DFT results

formula & space group & system & functional & remark & result \\
\hline
FeSi-type ruthenium monosilicide & - & H in an interstitial position (H$_\text{i}$) & HSE06 & an unsure finite-size correction; spin-orbit coupling matters here, and is left out; a less sure level; this method missed its lab check & transition level above valence band (+1/0) 0.53 eV; transition level below conduction band (+1/0) 0.22 eV \\
In_Sn point defect in suspended monolayer 1T-SnS$_{2}$ & - & - & r2SCAN+rVV10 with spin–orbit coupling & one charge is never the lowest in HSE06 (negative U); such values missed their lab check & transition level above valence band (+1/0) 0.48 eV; transition level below conduction band (+1/0) 1.48 eV; transition level relative to the vacuum level (+1/0) -6.63 eV; transition level above valence band (0/-1) 0.52 eV; transition level below conduction band (0/-1) 1.43 eV; transition level relative to the vacuum level (0/-1) -6.59 eV \\
B on N's site beside a vacancy of N in free-standing monolayer h-BN & - & - & r2SCAN+rVV10 with spin–orbit coupling & such values missed their lab check & transition level above valence band (+1/0) 0.61 eV; transition level relative to the vacuum level (+1/0) -5.43 eV; transition level above valence band (0/-1) 3.49 eV; transition level relative to the vacuum level (0/-1) -2.55 eV \\
B-Ta2O5 & C2/c & interstitial W & HSE06 & a lower state may be missing; spin-orbit coupling matters here, and is left out; less sure for a partly filled d or f shell; a charge may not be stable; the host's gap is unsure; this method missed its lab check & transition level above valence band (+2/+1) 3.62 eV; transition level below conduction band (+2/+1) 1.14 eV; transition level above valence band (+1/0) 3.82 eV; transition level below conduction band (+1/0) 0.94 eV \\
interstitial Pt inside the layer in free-standing monolayer 2H-MoS2 & - & - & rev-vdW-DF2 & the same atoms are lower as another defect; such values missed their lab check & transition level above valence band (+2/+1) -0.25 eV; transition level below conduction band (+2/+1) 1.97 eV; transition level relative to the vacuum level (+2/+1) -6.41 eV; transition level above valence band (+1/0) 0.80 eV; transition level below conduction band (+1/0) 0.93 eV; transition level relative to the vacuum level (+1/0) -5.36 eV \\
GeSi3 & P-4m2 & Au on Si's site, an ordered alloy, on the 2g site with 2 Si + 2 Ge neighbours at a mean 2.38 Å & G0W0@r2SCAN + r2SCAN relaxation energies & spin-orbit coupling matters here, and is left out; less sure for a partly filled d or f shell; not converged with the cell's size; not checked against measurements & transition level above valence band (0/-1) 0.69 eV \\
titanium ad-atom on a single freestanding sheet of 2H-phase MoSe$_{2}$ & - & - & r2SCAN+rVV10 & such values missed their lab check & transition level above valence band (+2/+1) -0.02 eV; transition level below conduction band (+2/+1) 1.59 eV; transition level relative to the vacuum level (+2/+1) -5.60 eV; transition level above valence band (+1/0) 0.02 eV; transition level below conduction band (+1/0) 1.55 eV; transition level relative to the vacuum level (+1/0) -5.56 eV \\
Se adsorbed on free-standing monolayer 1T-SnSe$_{2}$ & - & - & dielectric-dependent range-separated hybrid r2SCAN & such values missed their lab check & transition level above valence band (+2/0) 0.79 eV; transition level below conduction band (+2/0) 1.57 eV; transition level relative to the vacuum level (+2/0) -6.26 eV \\
ordered Ga$_{0.25}$Al$_{0.75}$P & P-43m & P-site Bi (BiP), ordered alloy & HSE06 & spin-orbit coupling matters here, and is left out & transition level above valence band (+1/0) 0.19 eV; transition level below conduction band (+1/0) 2.12 eV \\
gallium(III) nitride (GaN) & - & Ga-site Li (LiGa) & r2SCAN with HSE06 band edges + a polaron self-interaction correction & may be too deep; the host's gap may be too narrow & transition level above valence band (-1/-2) 1.31 eV; transition level below conduction band (-1/-2) 1.90 eV \\
a vacancy of Pt in free-standing monolayer 1T-PtSe2 & - & - & rev-vdW-DF2 & such values missed their lab check & transition level above valence band (0/-1) 1.29 eV; transition level below conduction band (0/-1) 0.01 eV; transition level relative to the vacuum level (0/-1) -4.57 eV \\
β-gallium(III) oxide & C2/m & Ga vacancy (VGa), Ga site type: 4 × O at mean 1.84 Å, spin polarization 1 μB at q = -2 and 0 μB at q = -3, metastable minimum used for q = -3 & DD-r2SCAN & one charge is never the lowest (negative U); an unsure charge correction & transition level above valence band (-2/-3) 3.21 eV; transition level below conduction band (-2/-3) 2.33 eV \\
extra In atom in low-density amorphous SiO$_{2}$ & - & ground-state site in each structural model, averaged over models & HSE06 on r2SCAN geometries & not checked against measurements; the glass is a bond-switching model & transition level above valence band (+2/+1) 0.19 eV; transition level above valence band (+1/0) 5.79 eV \\
ordered Hf$_{0.5}$Zr$_{0.5}$O$_{2}$ & Cmmm & Zr-site As (AsZr) & HSE06 & the host's gap may be too narrow; this method missed its lab check & transition level above valence band (+1/-1) 2.79 eV; transition level below conduction band (+1/-1) 2.53 eV \\
β-silicon nitride & P6$_{3}$/m & Si-site Nb (NbSi), total magnetic moment 1 μB for q = -2 and 0 μB for q = -3 & HISS & one charge is never the lowest (negative U); this method missed its lab check & transition level above valence band (-2/-3) 6.55 eV; transition level below conduction band (-2/-3) 0.07 eV \\
interstitial S inside the layer in free-standing monolayer WS2 (2H) under 2% biaxial tension & - & - & dielectric-dependent range-separated hybrid r2SCAN & the same atoms are lower as another defect; one charge is never the lowest in HSE06 (negative U); such values missed their lab check & transition level above valence band (0/-1) 2.58 eV; transition level below conduction band (0/-1) -0.15 eV; transition level relative to the vacuum level (0/-1) -3.75 eV \\